| Formula | Space group | Case | Method | Remark | Result |
|---|---|---|---|---|---|
| wurtzite ZnO | - | substitutional magnesium impurity at the zinc site (Mg_{Zn}), electrically neutral, 1x10^20 defects/cc | r²SCAN + T-matrix and Boltzmann transport | this method missed its lab check | average phonon-defect relaxation rate 1/τ at 1.5 THz, force-constant change only 0.081 ns⁻¹; average phonon-defect relaxation rate 1/τ at 2 THz, force-constant change only 0.25 ns⁻¹; average phonon-defect relaxation rate 1/τ at 3 THz, force-constant change only 3.7 ns⁻¹; average phonon-defect relaxation rate 1/τ at 4 THz, force-constant change only 8.7 ns⁻¹ |
| 4H-SiC | - | molybdenum in an interstitial position (Mo_{i}), 4H stacking, 1 × 10²⁰ uncharged defects per cubic centimetre | r²SCAN + T-matrix and Boltzmann transport | this method missed its lab check | average phonon-defect relaxation rate 1/τ at 2 THz, force-constant change only 0.18 ns⁻¹; average phonon-defect relaxation rate 1/τ at 3 THz, force-constant change only 1.0 ns⁻¹; average phonon-defect relaxation rate 1/τ at 4 THz, force-constant change only 3.7 ns⁻¹; average phonon-defect relaxation rate 1/τ at 6 THz, force-constant change only 41 ns⁻¹; average phonon-defect relaxation rate 1/τ at 8 THz, force-constant change only 160 ns⁻¹; average phonon-defect relaxation rate 1/τ at 12 THz, force-constant change only 190 ns⁻¹ |
| diamond (C) | - | boron in an interstitial position (B_{i}), net charge +1 per defect, number density 1 x 10^20/cm^3, scattering by free charge carriers excluded | HSE06 (partly with r²SCAN force constants) + T-matrix and Boltzmann transport | the same calculation in r2SCAN missed its lab check on dopants that give free carriers; from a small supercell, whose images affect the defect strongly | average phonon-defect relaxation rate 1/τ at 4 THz, force-constant change only 5.2 ns⁻¹; average phonon-defect relaxation rate 1/τ at 6 THz, force-constant change only 51 ns⁻¹; average phonon-defect relaxation rate 1/τ at 8 THz, force-constant change only 280 ns⁻¹; average phonon-defect relaxation rate 1/τ at 12 THz, force-constant change only 240 ns⁻¹; average phonon-defect relaxation rate 1/τ at 16 THz, force-constant change only 140 ns⁻¹; average phonon-defect relaxation rate 1/τ at 24 THz, force-constant change only 110 ns⁻¹ |
| alpha-Ga2O3 | R-3c | P on O's site, charge -1, no free-carrier scattering, 1e20 defects/cm³ | r²SCAN + T-matrix and Boltzmann transport | this method missed its lab check on dopants that give free carriers; the defect's scattering is probably a little low | average phonon-defect relaxation rate 1/τ at 1.5 THz, force-constant change only 6.1 ns⁻¹; average phonon-defect relaxation rate 1/τ at 2 THz, force-constant change only 30 ns⁻¹; average phonon-defect relaxation rate 1/τ at 3 THz, force-constant change only 200 ns⁻¹; average phonon-defect relaxation rate 1/τ at 4 THz, force-constant change only 130 ns⁻¹; average phonon-defect relaxation rate 1/τ at 6 THz, force-constant change only 120 ns⁻¹; average phonon-defect relaxation rate 1/τ at 8 THz, force-constant change only 160 ns⁻¹ |
| c-BN | - | substitutional arsenic impurity at the nitrogen site (As_{N}), electrically neutral, 1x10^20 defects/cc | PBEsol (partly with r²SCAN force constants) + T-matrix and Boltzmann transport | the same calculation in r2SCAN missed its lab check | average phonon-defect relaxation rate 1/τ at 3 THz, force-constant change only 0.027 ns⁻¹; average phonon-defect relaxation rate 1/τ at 4 THz, force-constant change only 0.087 ns⁻¹; average phonon-defect relaxation rate 1/τ at 6 THz, force-constant change only 0.51 ns⁻¹; average phonon-defect relaxation rate 1/τ at 8 THz, force-constant change only 1.9 ns⁻¹; average phonon-defect relaxation rate 1/τ at 12 THz, force-constant change only 15 ns⁻¹; average phonon-defect relaxation rate 1/τ at 16 THz, force-constant change only 69 ns⁻¹ |
| wurtzite AlN | P6_3mc | phosphorus in an interstitial position (P_{i}), net charge -1 per defect, number density 1 x 10^20/cm^3, scattering by free charge carriers excluded | r²SCAN + T-matrix and Boltzmann transport | this method missed its lab check on dopants that give free carriers; the defect's scattering is probably a little low | average phonon-defect relaxation rate 1/τ at 2 THz, force-constant change only 8.3 ns⁻¹; average phonon-defect relaxation rate 1/τ at 3 THz, force-constant change only 170 ns⁻¹; average phonon-defect relaxation rate 1/τ at 4 THz, force-constant change only 200 ns⁻¹; average phonon-defect relaxation rate 1/τ at 6 THz, force-constant change only 170 ns⁻¹; average phonon-defect relaxation rate 1/τ at 8 THz, force-constant change only 170 ns⁻¹; average phonon-defect relaxation rate 1/τ at 12 THz, force-constant change only 160 ns⁻¹ |
| zinc-blende GeSi | F-43m | Nb on Ge's site, ordered model, charge -1, 2 unpaired electrons, no free-carrier scattering, 1e20 defects/cm³ | r²SCAN + T-matrix and Boltzmann transport | this method missed its lab check on dopants that give free carriers; leaves out scattering by the defect's spin or reorientation; the real, disordered material conducts heat much less well | average phonon-defect relaxation rate 1/τ at 0.5 THz, force-constant change only 0.034 ns⁻¹; average phonon-defect relaxation rate 1/τ at 1 THz, force-constant change only 0.57 ns⁻¹; average phonon-defect relaxation rate 1/τ at 1.5 THz, force-constant change only 3.4 ns⁻¹; average phonon-defect relaxation rate 1/τ at 2 THz, force-constant change only 17 ns⁻¹; average phonon-defect relaxation rate 1/τ at 3 THz, force-constant change only 130 ns⁻¹; average phonon-defect relaxation rate 1/τ at 4 THz, force-constant change only 67 ns⁻¹ |
| α-Al2O3 | - | substitutional indium impurity at the aluminum site (In_{Al}), electrically neutral, 1x10^20 defects/cc | r²SCAN + T-matrix and Boltzmann transport | this method missed its lab check | average phonon-defect relaxation rate 1/τ at 2 THz, force-constant change only 0.16 ns⁻¹; average phonon-defect relaxation rate 1/τ at 3 THz, force-constant change only 0.89 ns⁻¹; average phonon-defect relaxation rate 1/τ at 4 THz, force-constant change only 3.2 ns⁻¹; average phonon-defect relaxation rate 1/τ at 6 THz, force-constant change only 29 ns⁻¹; average phonon-defect relaxation rate 1/τ at 8 THz, force-constant change only 77 ns⁻¹; average phonon-defect relaxation rate 1/τ at 12 THz, force-constant change only 96 ns⁻¹ |
| ZnInGaO4 | R3m | interstitial F, ordered model, charge -1, no free-carrier scattering, 1e20 defects/cm³ | PBEsol (partly with r²SCAN force constants) + T-matrix and Boltzmann transport | the same calculation in r2SCAN missed its lab check on dopants that give free carriers; the defect's scattering is probably a little low; the real, disordered material conducts heat much less well | average phonon-defect relaxation rate 1/τ at 0.5 THz, force-constant change only 0.030 ns⁻¹; average phonon-defect relaxation rate 1/τ at 1 THz, force-constant change only 0.46 ns⁻¹; average phonon-defect relaxation rate 1/τ at 1.5 THz, force-constant change only 2.3 ns⁻¹; average phonon-defect relaxation rate 1/τ at 2 THz, force-constant change only 10 ns⁻¹; average phonon-defect relaxation rate 1/τ at 3 THz, force-constant change only 32 ns⁻¹; average phonon-defect relaxation rate 1/τ at 4 THz, force-constant change only 37 ns⁻¹ |
| bixbyite In2O3 | Ia-3 | substitutional nitrogen impurity at the oxygen site (N_{O}), net charge +3, 2 unpaired e⁻, N relaxes away from the ideal site, 1E20 defects/cc, no scattering by free electrons or holes | PBEsol (partly with r²SCAN force constants) + T-matrix and Boltzmann transport | the same calculation in r2SCAN missed its lab check on dopants that give free carriers; the defect's scattering is probably a little low; leaves out scattering by the defect's spin or reorientation; rough, as an atom is too loosely held to be harmonic | average phonon-defect relaxation rate 1/τ at 0.5 THz, force-constant change only 1.4 ns⁻¹; average phonon-defect relaxation rate 1/τ at 1 THz, force-constant change only 69 ns⁻¹; average phonon-defect relaxation rate 1/τ at 1.5 THz, force-constant change only 130 ns⁻¹; average phonon-defect relaxation rate 1/τ at 2 THz, force-constant change only 54 ns⁻¹; average phonon-defect relaxation rate 1/τ at 3 THz, force-constant change only 110 ns⁻¹; average phonon-defect relaxation rate 1/τ at 4 THz, force-constant change only 100 ns⁻¹ |
| zinc-blende GaAs | F-43m | Ba on Ga's site, charge -1, Ba relaxed off the site, no free-carrier scattering, 1e20 defects/cm³ | HSE06 (partly with r²SCAN force constants) + T-matrix and Boltzmann transport | the same calculation in r2SCAN missed its lab check on dopants that give free carriers; the defect's scattering is probably a little low; from a small supercell, whose images affect the defect strongly; rough, as an atom is too loosely held to be harmonic | average phonon-defect relaxation rate 1/τ at 0.5 THz, force-constant change only 1.2 ns⁻¹; average phonon-defect relaxation rate 1/τ at 1 THz, force-constant change only 120 ns⁻¹; average phonon-defect relaxation rate 1/τ at 1.5 THz, force-constant change only 82 ns⁻¹; average phonon-defect relaxation rate 1/τ at 2 THz, force-constant change only 110 ns⁻¹; average phonon-defect relaxation rate 1/τ at 3 THz, force-constant change only 76 ns⁻¹; average phonon-defect relaxation rate 1/τ at 4 THz, force-constant change only 20 ns⁻¹ |
| diamond cubic Si | Fd-3m | substitutional iron atom (Fe_{Si}), charge state -1, 1 unpaired electron, free-carrier scattering neglected, defect concentration 1 × 10²⁰ cm⁻³ | r²SCAN + T-matrix and Boltzmann transport | this method missed its lab check on dopants that give free carriers; leaves out scattering by the defect's spin or reorientation; rough, as its electronic state depends on the k-points | average phonon-defect relaxation rate 1/τ at 1 THz, force-constant change only 39 ns⁻¹; average phonon-defect relaxation rate 1/τ at 1.5 THz, force-constant change only 1300 ns⁻¹; average phonon-defect relaxation rate 1/τ at 2 THz, force-constant change only 160 ns⁻¹; average phonon-defect relaxation rate 1/τ at 3 THz, force-constant change only 60 ns⁻¹; average phonon-defect relaxation rate 1/τ at 4 THz, force-constant change only 87 ns⁻¹; average phonon-defect relaxation rate 1/τ at 6 THz, force-constant change only 93 ns⁻¹ |